Calculations on Ti2AlC in R3m with HSE06 hybrid DFT yield a calculated band gap of 0.00 eV. When Ti2AlC (MAX phase) is measured, the band gap is 0 eV (metallic, no gap).
With GGA-PBEsol, we obtain for ordered CaHf₀.₅Ti₀.₅O₃ in I4/m a calculated band gap of 2.95 eV.
With HSE06 hybrid DFT, we obtain for stannite Cu₂CdGeSe₄ (uniaxial [110] strain of -1.2%) a calculated band gap of 0.88 eV. In the lab, unstrained Cu2CdGeSe4 (α, stannite type, I-42m) shows a band gap of 1.2 eV.
With GGA-PBEsol, we obtain for Sc3HfCo4 in Pmmm (-0.75% biaxial strain in the (001) plane) a calculated band gap of 0.00 eV.
With HSE06 hybrid DFT, we obtain for SrAl₂S₄ in I422 a calculated band gap of 4.97 eV.
Calculations on MnBAsO in Pmc21 (at 6 GPa) with HSE06 hybrid DFT yield a calculated band gap of 0.00 eV.
Calculations on Hf₉Ni₁₁ in I4/m with HSE06 hybrid DFT yield a calculated band gap of 0.00 eV.
With OFR2, we obtain for Ta₂Al in I4/mmm a calculated band gap of 0.00 eV. Experimentally, Ta2Al (P42/mnm) has a band gap of 0 eV (metallic, no gap).